{"compound": "amorphous InGaZnO₄ with a low mass density of 4.75 g cm⁻³", "system": "O atom (bonded to 2 In and 1 Zn; 3.28 Å from the defect) at an O vacancy (charge 0; the missing O was bonded to 2 In and 1 Ga; nearest metals Ga at 1.4 Å, In at 1.7 Å, In at 2.3 Å, Ga at 3.3 Å and Zn at 3.8 Å)", "method": "HSE06 on r2SCAN geometries", "remark": "such values missed their lab check; a learned potential made the glass", "¹⁷O C_Q [MHz]": 5.81}
{"compound": "aq. reaction producing H₂ + SiHCl(SiH₃)₂ from HCl + SiH₂(SiH₃)₂", "system": "1 molar in pure water, molecules treated as undissociated, explicit solvent omitted", "method": "ωB97M-V/SMD//B3LYP-D4", "remark": "checked against only a few measurements", "ΔG of reaction (25 °C) [kJ mol⁻¹]": -57.9, "electronic energy difference ΔEel (products minus reactants) [kJ mol⁻¹]": -59.4}
{"compound": "gas-phase reaction AsMe2(NiPr2) → AsMe2 + NiPr2", "method": "a collision-limit estimate on r2SCAN-D4//PBE0-D3(BJ)", "remark": "not checked against measurements", "log10 of an upper bound on the high-pressure rate constant in s⁻¹ at 200 °C": -2.1, "log10 of an upper bound on the high-pressure rate constant in s⁻¹ at 300 °C": 1.7, "log10 of an upper bound on the high-pressure rate constant in s⁻¹ at 400 °C": 4.4}
{"compound": "amorphous indium-zinc oxide (1:3 In:Zn)", "system": "Zn atom (bonded to 4 O; 3.81 Å from the defect) at an O vacancy holding one H (charge +1; as H on metal; the missing O was bonded to 1 In and 3 Zn; nearest metals Zn at 1.9 Å, In at 2.1 Å, Zn at 2.3 Å, Zn at 2.8 Å and Zn at 3.2 Å)", "method": "LAK on r2SCAN geometries", "remark": "such values missed their lab check; a learned potential made the glass", "nuclear quadrupole coupling constant C_Q of ⁶⁷Zn [MHz]": 52.1}
{"compound": "Al₂La", "space_group": "Fd3̄m, #227", "system": "interstitial Cl", "method": "PBEsol + defect scattering theory", "remark": "not checked against measurements", "dilute-limit defect resistivity per at.% [μΩ cm per at.%]": 37.9}
{"compound": "pair of neutral Se and Re atoms in vacuum", "system": "zero of energy at infinitely separated atoms, lowest electronic state obtained", "method": "scalar-relativistic r2SCAN", "remark": "not checked against measurements; lacks spin-orbit coupling, which matters here", "interaction energy ΔE_int at 1.6 Å [eV]": 9.158, "interaction energy ΔE_int at 1.8 Å [eV]": 0.696, "interaction energy ΔE_int at 2 Å [eV]": -2.784, "interaction energy ΔE_int at 2.2 Å [eV]": -3.806}
{"compound": "polar orthorhombic (Pca21) HfO2 with Ce on 6.25% of the cation sites", "system": "(001) film at -2% biaxial strain, one quasi-random Hf30Ce2O64 cell, uniform polarization reversal with oxygen crossing the cation planes, through Pbcm", "method": "DFT-LDA", "remark": "the same calculation in r2SCAN+rVV10 missed its lab check; real films switch at far lower fields", "intrinsic coercive field from the maximum slope of the switching path, forward [MV/cm]": 21.5, "intrinsic coercive field from max. dE/dP along the path, backward switching [MV/cm]": 21.4}
{"compound": "electron-attachment-induced C₂H₄ loss from gas-phase TaF₅(C₂H₄) giving TaF₅⁻", "method": "PBE0-D3(BJ)//ωB97X-D3(BJ)", "remark": "not checked against measurements", "thermochemical threshold Eth(0 K) [eV]": -0.70}
{"compound": "elementary step CH₂CN* + O* → CHCN* + OH* on W(110)", "method": "rev-vdW-DF2", "carbon-hydrogen distance in the activated complex (bond being broken) [Å]": 1.61, "dTS(H-O), forming bond [Å]": 1.10, "magnitude of the imaginary vibrational wavenumber at the saddle point, slab kept rigid [cm^-1]": 536, "net Bader charge on the adsorbate in the activated complex [e]": -2.28, "zero-point energy correction to the forward activation energy [eV]": -0.13}
{"compound": "amorphous indium gallium zinc oxide with an atomic ratio of In:Ga:Zn = 5:1:3", "system": "O atom (neighbours Zn at 1.91 Å (which has 4 O), Zn at 1.99 Å (5 O), In at 2.13 Å (5 O), Zn at 2.35 Å (5 O)), pristine structure from quench run 2, 1 eV line broadening, absolute energy scale set by the measured peak of ZnO", "method": "LAK with a full core hole on r2SCAN geometries", "remark": "such values missed their lab check; a learned potential made the glass", "X-ray absorption onset E_onset at the O K edge (0.25 Mb criterion) [eV]": 531.37, "O K-edge XAS centroid (528–548 eV) [eV]": 538.24, "O K-edge XAS peak position (only peak) [eV]": 534.3}
{"compound": "C49-titanium disilicide", "method": "PBEsol + Boltzmann transport", "remark": "the same calculation in r2SCAN missed its lab check", "a-axis electron mean free path at 295 K, ρλ/ρph [nm]": 13.8, "λb at 295 K, electron mean free path from (ρλ)_b/ρph,b [nm]": 12.0, "electron mean free path in the c direction at 295 K, as the ρλ product over the electron-phonon resistivity [nm]": 14.2, "a-axis electron mean free path at 295 K (current-weighted average) [nm]": 15.1, "b-axis electron mean free path at 295 K (current-weighted average) [nm]": 13.1, "c-axis electron mean free path at 295 K (current-weighted average) [nm]": 15.2}
{"compound": "diffusion of the interstitial C along the Σ3 (112)[1-10] symmetric tilt grain boundary in CsCl-type NiAl", "method": "r²SCAN", "remark": "not checked against measurements", "migration barrier Em, [11̄0] direction [eV]": 1.28, "migration barrier Em, [111̄] direction [eV]": 1.47, "lowest-direction migration energy relative to bulk [eV]": 0.85, "migration barrier in the easiest direction minus the bulk's, plus the segregation energy [eV]": -0.31}
{"compound": "nickel", "space_group": "Fm3̄m, #225", "system": "H hopping between interstitial positions, FM, no tunneling correction, at 1 bar H₂, dilute limit, compound formation neglected", "method": "PBEsol + harmonic transition-state theory on rescaled RPBE geometries and vibrations", "remark": "the same calculation in RPBE missed its lab check on activation energies", "log10 P (permeability in atoms/m/s, T = 400 °C)": 16.4, "log10 P (permeability in atoms/m/s, T = 800 °C)": 17.6}
{"compound": "a-InGaZnO (In:Ga:Zn = 10:1:1) with one O atom replaced by Cl", "system": "EF = CBM, chemical-potential references ½Cl₂, ½O₂", "method": "HSE06 (relaxed in HSE06)", "remark": "a learned potential made the glass; not checked against measurements; some sites trap no further electrons", "standard deviation of the site-dependent formation energy for the charge state q = +1 [eV]": 0.65}
{"compound": "carbon", "space_group": "Fd3̄m, #227", "system": "C–H complex (Cᵢ–Hᵢ), charge 0, spin 1/2, about Cs symmetry, nucleus: C with 4 C at 1.44 to 1.58 Å, 2.23 Å from the atom with the most spin, mean of 2 alike", "method": "PBEsol on HSE06 geometries", "isotropic ¹³C hyperfine coupling constant [MHz]": 61.9, "¹³C anisotropic hyperfine parameter b (A∥ = a + 2b) [MHz]": 5.72, "atomic spin population (Voronoi partitioning) [electrons]": 0.043}
{"compound": "Hf₂Si₂O₅N₂ glass", "system": "reaction Si-O + HF → Si-F + H-O of one molecule with one Si-O bond, at the bond with the most stable TS found", "method": "PBE0-D3(BJ) on r2SCAN+rVV10 geometries", "remark": "barely checked against measurements; a learned potential made the glass; probably about 0.2 eV too low, to judge by coupled cluster on molecules; the search is unsure in glasses with a metal; the molecule may have easier ways to react; the attacked bond doesn't fully break; includes the molecule's move from another atom, where it may react more easily", "activation barrier ΔE‡ referenced to the molecule's most stable precursor state at the bond [eV]": 0.07}